r²SCAN run on hafnium oxide (HfO2) [Pca21, #29], Si-Al pair (Si_Hf–Al_Hf), charge state -3, C1 symmetry finished: interatomic distance d_Si–O from the defect Si, averaged over 3 adjacent O atoms = 1.706 Å, length of the shortest Al–O bond at the defect center = 1.809 Å, total spin moment m_spin = 0 Bohr magnetons